Computed values

Y₂NiPtSb₂ in P-4m2, No. 115 by HSEsol (remark: doubtful: it includes the strain energy of another functional's geometry) -> excess enthalpy over a mechanical mixture of F-43m YNiSb and F-43m YPtSb 13.89 meV per atom